DFT results

r2SCAN+rVV10 gives P21/c ZrO2 with 6.25% of the cations replaced by Ti (lattice-matched to the polar phase's (111) plane under +1% biaxial strain, own minimum-energy orientation, cation disorder from a single Zr30Ti2O64 SQS) a mean Born effective charge of Ti of 5.23 e, a mean Born effective charge of Zr of 5.35 e and a mean Born effective charge of O of -2.67 e.